harmonic transition-state theory on optB88-vdW//rev-vdW-DF2 run on reaction Ru(acac)2(CO)* → Ru(acac)(CO)* + acac* on Ru(10-11), acac: acetylacetonate (remark: the same calculation in rev-vdW-DF2 missed its lab check on barriers; the barrier may be too low, as DFT didn't follow the whole path) finished: log10 of the forward rate constant in s⁻¹ (200 °C) = 8.1, log10 of the forward rate constant in s⁻¹ (300 °C) = 9.1, log10 of the forward rate constant in s⁻¹ (400 °C) = 9.7, log10 of the backward rate constant in s⁻¹ (300 °C, per site at unit coverages) = 4.1
harmonic transition-state theory on r2SCAN+rVV10//rev-vdW-DF2 run on N(CH₃)₂(a) + NH₃(a) → HN(CH₃)₂(a) + NH₂(a) on a Mo(110) surface (remark: the same calculation in rev-vdW-DF2 missed its lab check on barriers) finished: log10 of the forward rate constant in s⁻¹ (200 °C, per site at unit coverages) = 4.5, log10 of the forward rate constant in s⁻¹ (300 °C, per site at unit coverages) = 5.8, log10 of the forward rate constant in s⁻¹ (400 °C, per site at unit coverages) = 6.8, log10 of the backward rate constant in s⁻¹ (300 °C, per site at unit coverages) = 6.1